Simulation summary

With TASK on r2SCAN geometries, we obtain for Ge (Fd-3m) doped with 0.781 at.% substitutional V (3.4×10²⁰ cm⁻³) (periodic array of neutral dopants, at the undoped r2SCAN lattice, no spin-orbit coupling, conduction band edge taken at L) (remark: not checked against measurements) an energy of the conduction valley at Γ relative to the band edge (undoped host) of -0.077 eV, a change on doping in the energy of the conduction valley at Γ relative to the band edge of 0.007 eV, an energy of the conduction valley at 0.81 of the way from Γ to X relative to the band edge (undoped host) of 0.439 eV and a change on doping in the energy of the conduction valley at 0.81 of the way from Γ to X relative to the band edge of -0.001 eV.